beta-N4Si3 [P63/m], C substituting for N neighboring P substituting for Si, charge -1, spin 1/2, on the N site with 3 Si at a mean 1.74 Å, about Cs symmetry, nucleus: C with 1 P at 1.71 Å and 2 Si at 1.78 Å, part of the defect, 1.71 Å from the atom with the most spin by HSE06 (remark: this charge is never the stable one) => ¹³C hyperfine tensor eigenvalue with the smallest absolute value -1.84 MHz, ¹³C hyperfine tensor eigenvalue with the second-largest absolute value -7.39 MHz, ¹³C hyperfine tensor eigenvalue with the largest absolute value -7.80 MHz, core-polarization correction to the ¹³C Fermi-contact hyperfine coupling -1.52 MHz
polar orthorhombic (Pca21) Hf0.5Zr0.5O2 with Ca on 3.12% of the cation sites and compensating vacancies on 1.56% of the O sites, (001) film at +3% biaxial strain, one quasi-random Zr16Hf15CaO63 cell, uniform polarization reversal with oxygen crossing the cation planes, through Pbcm by LDA (remark: the same calculation in r2SCAN+rVV10 missed its lab check; real films switch at far lower fields) => intrinsic coercive field from the maximum slope of the switching path, forward 15.3 MV/cm, intrinsic coercive field from max. dE/dP along the path, backward switching 15.3 MV/cm